AsAuCs2 [Cmcm] by TASK -> calculated band gap 1.75 eV
AlCuTi2 [P2_1/m] by vdW-DF -> calculated band gap 0.00 eV
CGaSc2Y [P4/mmm], same cell size and shape as YSc2AlC by DFT-PBEsol -> calculated band gap 0.00 eV
Bi3O2S3 [I4/mmm], P = 3 GPa by HSE06+D3 -> calculated band gap 0.59 eV
NiPt2Si3Ti3 [Imm2] by DFT (LDA) -> calculated band gap 0.86 eV
C6H8Al2O4 [P-1], +1% uniaxial strain along [001] by evGW@r2SCAN -> calculated band gap 5.54 eV
BiEu2Sb2 [Immm], P = 2 GPa by DFT-PBEsol -> calculated band gap 0.00 eV
S4TiZr [P2/m] by HSE06+D3 -> calculated band gap 1.08 eV